## free-standing (0001) film of 6 cation layers cut from hexagonal (P-3m1) La$_{2}$O$_{3}$, indexed on a 3.9 × 3.9 × 6.1 Å cell, 2×2 cell, bare, doped with 1 Hf for La and 1 N for O per 53 Å² cell, dopants in the middle layers
PBEsol on r2SCAN+rVV10 geometries results
remark: not checked against measurements
solution energy (taking up monoclinic HfO2 and NH3 and giving off hexagonal La2O3 and H2O): 3.442 eV per Hf
magnitude of the dopant-induced change in the vacuum potential step across the slab: 0.29 eV